First-principles data

The etch step (*O)(*Si)(*SiH)SiF + HF(g) + H2O(g) → (*O)(*Si)SiF2 + *SiH2 + H2O(g) (HF breaking the Si-Si dimer bond, with H2O as the proton's relay; O inserted in one of its back bonds) on Si(100)-(2×1) surface with every surface dimer terminated by one H per atom (1.18 nm² surface cell) was studied in transition-state theory on r2SCAN+rVV10 (remark: this method missed its lab check on barriers), where its log10 of the rate constant of crossing the barrier in s⁻¹ (from the adsorbed state, 25 °C) equals -6.0, its log10 of the rate constant of crossing the barrier in s⁻¹ (from the adsorbed state, 250 °C) equals 1.2 and its log10 of the rate constant of crossing the barrier in s⁻¹ (from the adsorbed state, 600 °C) equals 5.0. The reaction O-H* + O-AlEt2* → (O)2AlEt* + C2H6 (later ligand exchange; following O-H* + AlEt3 → O-AlEt2* + C2H6; the grafted Al is bonded to one O and one OH of the surface) on OH-covered a-SiO2 with 4.1 OH nm⁻² (1.45 nm² surface cell) was studied in transition-state theory on HSE06-D3(BJ)//r2SCAN+rVV10 (remark: r2SCAN+rVV10 missed its lab check on barriers; a higher saddle may lie on the way; one patch of a glass that a learned potential made), where its log10 of the rate constant of crossing the barrier in s⁻¹ (100 °C) equals 5.4, its log10 of the rate constant of crossing the barrier in s⁻¹ (200 °C) equals 6.8, its log10 of the rate constant of crossing the barrier in s⁻¹ (300 °C) equals 7.8 and its log10 of the rate constant of crossing the barrier in s⁻¹ (400 °C) equals 8.4. The reaction H* + H* → H2(g) (recombinative desorption) at the two atoms of one dimer (Ge-H and Ge-H) on H-covered Si0.5Ge0.5(001) 2×1 surface, epitaxially strained by −2.0% to match Si (2.36 nm² surface cell) was studied in transition-state theory on r2SCAN+rVV10 (remark: this method missed its lab check on barriers; a higher saddle may lie on the way; one random arrangement of the alloy; other bonds change too; the surface rearranged as it relaxed), where its log10 of the rate constant of crossing the barrier in s⁻¹ (400 °C) equals -2.5, its log10 of the rate constant of crossing the barrier in s⁻¹ (600 °C) equals 1.2, its log10 of the rate constant of crossing the barrier in s⁻¹ (800 °C) equals 3.6 and its log10 of the rate constant of crossing the barrier in s⁻¹ (1000 °C) equals 5.2.